Al$_2$NP (space group R3m), neutral $\mathrm{Al_{i}}$ center, periodic cell with 28 atoms by PBEsol+D3(BJ) → calculated highest occupied to lowest unoccupied eigenvalue gap 0.000 eV
HfSnS$_4$ (space group P3m1), $\mathrm{P_{S}}$ center (site 3 of 4), 2.78% P-doped by PBEsol0 → calculated highest occupied to lowest unoccupied eigenvalue gap 1.419 eV, net spin magnetisation per cell 1 μB, largest local spin magnetic moment μ$_{spin}$ 0.280 μB
Sn$_2$PtSSe$_5$ (space group P3m1), neutral $\mathrm{S_{Sn}}$ center (site 2 of 2), periodic cell with 36 atoms by DFT (r2SCAN) → calculated highest occupied to lowest unoccupied eigenvalue gap 0.179 eV
ordered Ga$_{1.5}$Al$_{0.5}$NP (space group P3m1) by optB88-vdW → calculated highest occupied to lowest unoccupied eigenvalue gap 0.000 eV